Formula & Space group & Case & Method & Remark & Result \\
\hline
alpha-GeTe & R3m & Zn on Ge's site & r2SCAN+rVV10 & - & Bader charge of the Zn atom in charge state 0 0.57 e \\
4H-silicon carbide & #186 & C-site Zn, on the 2b site with 4 Si neighbours at a mean 1.88 Å & r²SCAN & this charge state isn't settled & Bader charge of the Zn atom in charge state +2 -0.47 e; Bader charge of the Zn atom in charge state +1 -0.58 e; Bader charge of the Zn atom in charge state 0 -0.80 e \\
fluorinated (10$\bar{1}$0) facet of wurtzite-phase ZnO carrying 11.9 F per square nanometre & - & top Zn atom (originally bonded to 4 F and 1 O) carrying 2 OH (the surface has 2 F fewer), 1.34 nm² cell & r2SCAN+rVV10 & the surface is metastable, as it has a lower form & Bader charge q of the zinc atom 1.40 e; total ligand charge from Bader analysis -1.28 e; Zn atom outward displacement -0.01 Å; minimum Zn-surface bond length 1.97 Å; N$_b$(Zn–surface), remaining 3 \\
alpha-quartz SiO2 & P3221 & Zn on Si's site & r²SCAN & this charge state isn't settled & Bader charge of the Zn atom in charge state +3 1.41 e; Bader charge of the Zn atom in charge state +2 1.36 e; Bader charge of the Zn atom in charge state 0 1.54 e \\
ZnF$_2$ (110) & - & top Zn atom (originally bonded to 5 F) carrying 1 C2H5 (the surface has 1 F fewer), 1.65 nm² cell & r2SCAN+rVV10 & a state may be metastable & Bader charge q of the zinc atom 1.21 e; total ligand charge from Bader analysis -0.34 e; Zn atom outward displacement 0.36 Å; minimum Zn-surface bond length 2.10 Å; N$_b$(Zn–surface), remaining 5 \\
HfSiO4 & I41/amd & Zn on Hf's site & r²SCAN & - & Bader charge of the Zn atom in charge state 0 1.46 e; Bader charge of the Zn atom in charge state -2 1.47 e \\
Al7BN8 & Cm & interstitial Zn, an ordered alloy & r²SCAN & - & Bader charge of the Zn atom in charge state +2 1.09 e; Bader charge of the Zn atom in charge state 0 0.70 e \\
bixbyite indium sesquioxide & #206 & Zn in an interstitial position & r²SCAN & - & Bader charge of the Zn atom in charge state +2 1.25 e \\
trigonal tellurium & #152 & Zn in an interstitial position & r2SCAN+rVV10 & - & Bader charge of the Zn atom in charge state +2 0.57 e; Bader charge of the Zn atom in charge state 0 0.50 e \\
zinc blende aluminum arsenide & - & Zn in an interstitial position & r²SCAN & - & Bader charge of the Zn atom in charge state +2 0.62 e; Bader charge of the Zn atom in charge state 0 -0.29 e \\
rutile titania & - & Ti-site Zn & r²SCAN & this charge state isn't settled & Bader charge of the Zn atom in charge state +1 1.45 e; Bader charge of the Zn atom in charge state -2 1.44 e \\
alpha-tellurium dioxide & - & Zn in an interstitial position & r²SCAN & - & Bader charge of the Zn atom in charge state +2 1.31 e; Bader charge of the Zn atom in charge state 0 1.20 e \\
C-type scandium(III) oxide & - & Zn in an interstitial position & r²SCAN & - & Bader charge of the Zn atom in charge state +2 1.24 e; Bader charge of the Zn atom in charge state 0 0.36 e; Bader charge of the Zn atom in charge state -2 -0.42 e \\
cubic yttrium(III) oxide & - & Zn in an interstitial position & r²SCAN & - & Bader charge of the Zn atom in charge state +2 1.14 e; Bader charge of the Zn atom in charge state 0 0.14 e; Bader charge of the Zn atom in charge state -1 -0.35 e \\
bare GaAs(111)A(2×2) slab & - & neutral Zn atom on Ga's site, 1.66 nm² cell & r2SCAN+rVV10 & a carrier lies partly on the slab's underside & Bader charge of the Zn atom (in the top atomic layer) 0.51 e; Bader charge of the Zn atom (in the third atomic layer) 0.54 e; Bader charge of the Zn atom (in the fifth atomic layer) 0.58 e \\
zinc blende indium(III) arsenide & - & Zn in an interstitial position & r2SCAN+rVV10 & - & Bader charge of the Zn atom in charge state +2 0.63 e \\
Pb2ZrTiO6 & R3m & interstitial Zn & r²SCAN & - & Bader charge of the Zn atom in charge state +2 1.18 e; Bader charge of the Zn atom in charge state 0 0.95 e \\
δ-ZnCl2(100) & - & top Zn atom (originally bonded to 4 Cl) carrying 1 TMEDA (TMEDA = tetramethylethylenediamine), 1.82 nm² cell & r2SCAN+rVV10 & - & Bader charge q of the zinc atom 1.23 e; total ligand charge from Bader analysis 0.22 e; Zn atom outward displacement 1.22 Å; minimum Zn-surface bond length 2.42 Å; N$_b$(Zn–surface), remaining 4 \\